First-principles data

AlB2-type B2Hf was studied in PBEsol + spin-orbit coupling, where its ħω_max equals 100 meV. BiF6Li (space group No. 148) was studied in DFT (r2SCAN), where its closest Bi–F contact distance equals 2.00 Å and its closest Li–F contact distance equals 2.01 Å. F8Mg2Pd (space group No. 12) (300 K) was studied in DFT (r2SCAN), where its κ_lat equals 6.2 W/m-K, its isotopically pure κph equals 6.2 W/m-K, its lattice thermal conductivity including grain-boundary scattering (100 nm grains) equals 4.4 W/m-K, its phonon thermal diffusivity equals 2.1 mm²/s, its constant-volume volumetric heat capacity ρc_v equals 2.88 MJ/(m³ K) and its heat-capacity-weighted anharmonic phonon linewidth as a percentage of frequency equals 2.5. Within r2SCAN + spin-orbit coupling, mobile holes (h⁺) in O12Sc4Ti3 (space group No. 1) is found to have a S (600 K, doping 1e+18 cm⁻³) of 794 uV/K, a S (600 K, doping 1e+19 cm⁻³) of 596 uV/K, a S (600 K, doping 1e+20 cm⁻³) of 398 uV/K and a S (600 K, doping 1e+21 cm⁻³) of 202 uV/K. BaCo(SO4)2 (space group P-1) was studied in r2SCAN+U, where its largest phonon frequency in the Brillouin zone equals 1269 cm-1, its highest zone-center longitudinal optical phonon frequency equals 1269 cm-1, its average phonon frequency equals 476 cm-1, its Debye temperature from the first moment of the phonon density of states equals 913 K, its width of the widest forbidden frequency range between phonon bands equals 311 cm-1 and its ZPVE equals 88.5 meV per atom. Within r2SCAN + spin-orbit coupling, Ba2SnSbAs (space group P21/m) (remark: The undoped crystal's own electrons and holes change the coefficient by 10 μV/K or more up to 10¹⁹ per cm³ at 300 K, up to 10²⁰ at 600 K and up to 10²⁰ at 900 K, and the second set's often at heavier doping and lower temperature too. Those values, of which some even have their sign reversed, hang on the gap, and on giving electrons and holes the same relaxation time. r2SCAN usually makes a gap too narrow. HSE06 gives these bands a gap of 0.28 eV) is found to have a σ/τ (no doping, third principal direction, T = 300 K) of 0.090 ×10¹⁸ per Ω m s, a σ/τ (no doping, third principal direction, T = 600 K) of 0.51 ×10¹⁸ per Ω m s and a σ/τ (no doping, third principal direction, T = 900 K) of 1.0 ×10¹⁸ per Ω m s. Ba2Cu2STe2 (space group No. 12) was studied in r2SCAN+rVV10 and r2SCAN, where its ⟨ħω_LO⟩ equals 19 meV. Electrons in AgGaTe2 (space group I-42d) was studied in HSE06 + spin-orbit coupling, where its S (600 K, doping 1e+18 cm⁻³) equals -294 uV/K, its S (600 K, doping 1e+19 cm⁻³) equals -126 uV/K and its S (600 K, doping 1e+20 cm⁻³) equals -66 uV/K.